First-principles data

formula & symmetry & system & functional & result \\
\hline
SbFeO2F2 & C2/c & at 4 GPa & r2SCAN meta-GGA & longest distance from Sb to its first shell of neighbours 2.168 Å; change in volume -5.240 % \\
In5GaSb6 & C2/m, #12 & at 2 GPa & r2SCAN meta-GGA & longest distance from Sb to its first shell of neighbours 3.060 Å; change in volume -3.254 % \\
ordered In0.25Ga0.25Al0.5Sb & Pmm2, #25 & at 4 GPa & DFT (PBEsol) & longest distance from Sb to its first shell of neighbours 2.748 Å; change in volume -6.551 % \\
BiSbNb2Cl16 & C2 & +1% uniaxial strain along [010] & PBE+D3(BJ) & longest distance from Sb to its first shell of neighbours 2.378 Å; mean transverse strain -0.356 % \\
Ni2InSb & Pmn21 & -2% uniaxial strain along [010] & DFT (PBEsol) & longest distance from Sb to its first shell of neighbours 2.616 Å; mean transverse strain 0.974 % \\
NbSbO5 & Cc, #9 & -1.6% biaxial strain in the (001) plane & DFT (PBE) & longest distance from Sb to its first shell of neighbours 2.063 Å; strain normal to the (001) plane 1.200 % \\
YScSb4 & Amm2, #38 & at 0.5 GPa & DFT (PBE) & longest distance from Sb to its first shell of neighbours 3.775 Å; change in volume -0.863 % \\
In2GaAlSb4 & Pmm2 & -1% uniaxial strain along [010] & DFT-LDA & longest distance from Sb to its first shell of neighbours 2.776 Å; mean transverse strain 0.273 % \\